Computed values

Formula  Space group  System  Theory  Remark  Electron band mass [m₀]
MgZn2O3  C2/m, no. 12  ε_[100] = -0.8%, uniaxial  LDA  -  0.25
Tl2Au2SnS4  Ibam, no. 72  -  PBE  -  0.44
Ba2ZrTiO6  Amm2  -  PBEsol  -  0.66
Ga2AlSbAs2  Cm, no. 8  -1% (001) biaxial strain  PBEsol  -  0.05
Tl9Sb2AsS9  P3m1, no. 156  +2% (11-20) biaxial strain  RPBE  -  0.66
Zn2ZrTiO6  C2/m, no. 12  -  PBE  -  1.24
Mo4SeTe7  Pm, no. 6  -  rev-vdW-DF2  doubtful  0.53
Mg2Zn3O5  Cm, no. 8  -  r2SCAN  -  0.28
YInN2  R-3m, no. 166  -  WC  -  0.17
InGa4AlN6  P3m1, no. 156  ε_[0001] = -2%, uniaxial  MS2  -  0.16
CuPS2  Pnma, no. 62  -  PBE+D3(BJ)  doubtful: the gap is so narrow that the bands may be inverted  0.38
ZrTiO4  P4/nbm  -  rev-vdW-DF2  -  3.11
delafossite InAgO2  R-3m, no. 166  -  PBEsol  doubtful: the gap is so narrow that the bands may be inverted  0.30
tetragonal LaVO4  I41/amd  +3% biaxial strain in the (100) plane  LDA  -  1.08
zirconia  P4_2/nmc, no. 137  ε_[110] = +1%, uniaxial  GLLB-SC  -  1.01
In4Se3S  P3m1  P3m1 order with 0% unlike pairs  SCAN  -  0.11
GeSi2N4  P21/m  +1% biaxial strain in the (001) plane  GFN1-xTB (tight binding)  -  1.11
RbH8InN4  P4/n, no. 85  -  PBEsol  -  0.41
Tl3IrF6  Fm-3m  -  PBE  -  0.48
Sn3S4Se2  P3m1, no. 156  -  SCAN  -  0.36
In2GaAl3P6  P-4m2, no. 115  -1% (110) biaxial strain  optB88-vdW  doubtful  0.31
Zn3SeTe2  P6_3mc, no. 186  -  GLLB-SC  -  0.11
calcium pyrotantalate  Fd-3m, no. 227  -  PBEsol  -  0.69
ZnTlGaO4  R3m  -  vdW-DF-cx  -  0.11